beta-Ge3N4 (P63/m), +2% uniaxial strain along [0001] by PBE → electron band mass 0.22 m_0
GaTe, sheet by LDA → electron band mass 0.26 m_0
ordered Sr0.75Ca0.25Se (Cmmm) by PBE (remark: doubtful) → electron band mass 0.40 m_0
ordered Cd0.25Hg0.25Mg0.5Se (Pmm2) by PBEsol+D3 → electron band mass 0.09 m_0
corundum-type Mg4Ta2O9, under biaxial strain of +1.2% in the (11-20) plane by PBEsol → electron band mass 1.20 m_0
BiSbI6, two-dimensional structure, +1% uniaxial strain along the shortest lattice vector by LDA → electron band mass 0.32 m_0
ordered W0.5Mo0.5S0.5Se1.5 (P3m1), uniaxial [11-20] strain of -1% by PBE+D3(BJ) (remark: doubtful) → electron band mass 0.51 m_0
vacancy-ordered double perovskite Cs2PbCl6, uniaxial [111] strain of +2.25% by PBE+D3(BJ) → electron band mass 0.65 m_0
HfGe3O8 (P-42m) by r²SCAN → electron band mass 0.31 m_0
HfTiO4 (I-4m2), +1% biaxial strain in the (110) plane by LDA → electron band mass 0.74 m_0
Cd3Bi2S2Cl8 (C2/m) by PBE+D3(BJ) → electron band mass 0.79 m_0
ordered InGa0.5Al0.5S3 (P-6m2) by PBEsol → electron band mass 0.09 m_0
AuScO2 (P63/mmc) by revPBE → electron band mass 0.60 m_0
Pb3S2Se (P-3m1) by r²SCAN (remark: doubtful) → electron band mass 0.16 m_0
AuGaCl4 (C2/m) by LDA → electron band mass 0.39 m_0
Li2BiAsF12 (P-1), uniaxial [001] strain of -0.5% by PBE → electron band mass 2.02 m_0
Ca5OSe4 (I4/mmm) by PBE+D3 → electron band mass 0.46 m_0
ordered ZnS0.5Te0.5 (P3m1), under biaxial strain of -0.75% in the (11-20) plane by PBE+D3(BJ) → electron band mass 0.14 m_0
GeSi13 (R3) by LDA → electron band mass 0.26 m_0
In2AlSb3 (I-4m2) by r²SCAN → electron band mass 0.04 m_0
AgCu2Al3O6 (C2/m), under biaxial strain of -1% in the (001) plane by revPBE+D3(BJ) → electron band mass 0.62 m_0
ordered Cs0.5Rb0.5PbI3 (P4/mmm) by PBEsol → electron band mass 0.15 m_0
Ba3HfTi2O9 (Pmm2), +0.8% uniaxial strain along [010] by r²SCAN → electron band mass 0.88 m_0
RbLiS (P4/nmm) by PBEsol+D3(BJ) → electron band mass 0.32 m_0